crystal, symmetry, system, method, result, measured
orthorhombic tridymite (SiO2), C2221, "(110) facet, slab thickness = 13.2 Å", PBEsol+D3, E_vac − E_VBM 6.16 eV, SiO2 (amorphous): ionisation energy = 9.4 eV
HfSnS4(100) surface, P21, slab thickness = 18.6 Å, GGA-PBE, E_vac − E_CBM 5.81 eV, -
Ge3Si, R-3m, "(10-11) surface, 3.4 Å film, hydrogen-capped", GGA-PBEsol, E_vac − E_CBM 3.12 eV, -
Hg4SeTeS2, Pmm2, -, Stillinger-Weber (force field), bulk modulus 56 GPa, -